Simulation summary

Within r2SCAN+rVV10, a V atom occupying the tungsten site next to adsorbed atomic hydrogen in a single 2H-WSe₂ layer in vacuum (remark: the same atoms are lower as another defect; not checked against measurements) is found to have a binding energy of the complex (positive if bound) for neutral defects of 1.38 eV.